First-principles data

formula  symmetry  system  functional  remark  result  measured
AlVMoO$_{7}$  Pnma, No. 62  -  r2SCAN  -  formation energy -2.54 eV/atom  -
AgNb$_{2}$Se$_{4}$  Pnma, No. 62  -  r2SCAN  -  modulus of rigidity 26 GPa; elastic modulus (E) 67 GPa  -
Ba$_{5}$Co$_{4}$MnO$_{14}$  P2$_{1}$, No. 4  interstitial B (B$_\text{i}$)  r²SCAN+U  -  binding energy of an extra boron atom to the host lattice 5.55 eV; excess volume of the cell with one added B atom over the pristine cell 17.3 Å^3; change in the cell's net magnetic moment due to a single boron interstitial -3 μB  -
Cu$_{7}$Si  Fm$\bar{3}$m, No. 225  -  r2SCAN  -  bulk modulus 167 GPa  -
L12 Pt3Pb  Pm-3m  (211) surface  r2SCAN  -  work function 4.60 eV  -
CdAlBiTe  Pmn2$_{1}$, No. 31  -  r2SCAN  -  volume per atom 33.5 Å^3/atom  -
Nb$_{3}$AlC$_{2}$(0001) surface  P6$_{3}$/mmc, No. 194  -  RPA, on RPBE's structures  -  E$_{ads}$^RPA(CO) -2.12 eV  -
Ba$_{3}$Ru$_{2}$IrO$_{9}$(01$\bar{1}$2) surface  R$\bar{3}$m, No. 166  -  r2SCAN  -  surface energy per unit area 1.04 J/m^2  -
Sc$_{4}$SbTe$_{3}$(001) surface  I4/mmm, No. 139  -  r²SCAN+rVV10  -  surface energy per unit area 0.56 J/m^2  -
PbUF6  Fm-3m  (100) surface  the study of adsorption in HSE06 (starting from r²SCAN+rVV10's structures)  -  E$_{ads}$ of CO (HSE06) -0.05 eV  -
Ag$_{2}$Ga$_{2}$Se$_{3}$S(101) surface  C2, No. 5  -  r2SCAN  -  surface energy per unit area 0.40 J/m^2  -
Y$_{3}$AlN(110) surface  Pm$\bar{3}$m, No. 221  -  r2SCAN  -  surface energy per unit area 1.47 J/m^2  -
Zn$_{2}$SiO$_{4}$ phase IV  -  interstitial P (P$_\text{i}$)  r2SCAN  may include the filling of a band, with the framework broken  binding energy of an extra phosphorus atom to the host lattice -4.03 eV  -
Ti$_{3}$Rh$_{5}$  Pbam, No. 55  -  r2SCAN  -  formation energy -0.84 eV/atom  -
AgAlTeSe  Cc, No. 9  -  HSE06  -  calculated smallest direct gap 2.15 eV; calculated band gap with SOC 2.04 eV  -
Sc$_{2}$AsS(10$\bar{1}$7) surface  R$\bar{3}$m, No. 166  -  LDA  -  surface energy per unit area 1.10 J/m^2  -
Ti$_{2}$CO  I4$_{1}$/amd, No. 141  -  r2SCAN  -  formation energy -1.93 eV/atom  -
CaMg$_{7}$Cd$_{24}$Te$_{32}$  Fmm2, No. 42  -  HSEsol  -  ρ$_{calc}$ 5.33 g/cc; energy above the convex hull of competing phases 15 meV per atom  -
ScMnPt$_{2}$(100) surface  I4/mmm, No. 139  -  r2SCAN  -  work function 4.09 eV  -
NaPd$_{2}$Se$_{3}$  P$\bar{3}$m1, No. 164  -  r²SCAN+rVV10  -  calculated smallest direct gap 0.68 eV  -
FePd9Ga2  P4/mmm  -  r2SCAN  the magnetic order is undecided  magnetization M 0.00 μB/atom  -
Ba$_{4}$LaO$_{5}$  R$\bar{3}$m, No. 166  -  r2SCAN  -  volume per atom 20.2 Å^3/atom  -
BaSr$_{3}$Sn$_{4}$O$_{12}$  Pm, No. 6  neutral O monovacancy (VO)  r2SCAN  -  vacancy-induced change in total magnetic moment 0.00 μB  -
In$_{4}$SbAs$_{3}$  P$\bar{4}$3m, No. 215  interstitial Na (Na$_\text{i}$)  the study of a defect (r²SCAN+rVV10, against HSE06's band edges)  -  ΔH$_{f}$ of the defect at E$_{F}$ = E$_{VBM}$ + E$_{g}$/2 in its most favorable growth limit 0.05 eV; ΔE$_{f}$ of the interstitial (E$_{F}$ at mid-gap, μ of the pure element) -0.70 eV  -
Ba$_{4}$AgAuO$_{6}$  Cmcm, No. 63  -  r2SCAN  -  modulus of rigidity 36 GPa; elastic modulus (E) 93 GPa  -
KGaTe$_{2}$  I$\bar{4}$2d, No. 122  -  HSE06+D3  -  magnetization M 0.00 μB/atom  -
ScTi$_{4}$N$_{6}$  Cmcm, No. 63  palladium dissolved at low concentration  r2SCAN  -  enthalpy of solution of Pd 2.15 eV; solution enthalpy ΔH$_{sol}$ of Pd at the solid solubility limit 2.15 eV; volume change per Pd solute atom 2.2 Å^3  -
NaB$_{6}$(100) surface  Pm$\bar{3}$m, No. 221  -  r2SCAN  -  work function 2.68 eV  -
Cu2InAlTe4  I-4  -  DD-r²SCANH with spin-orbit coupling  -  calculated energy band gap 1.35 eV  -
Ag$_{2}$GeS$_{3}$  Cmc2$_{1}$, No. 36  -  r²SCAN+rVV10  -  formation energy -0.28 eV/atom  formation enthalpy -198 kJ/mol, or -0.342 eV/atom (298 K, EMF)
Tb$_{6}$FeBi$_{2}$  P$\bar{6}$2m, No. 189  -  r²SCAN+rVV10  -  formation energy -0.53 eV/atom  -
CsLaCdSe$_{3}$  Cmcm, No. 63  -  HSE06  -  formation energy -1.60 eV/atom  -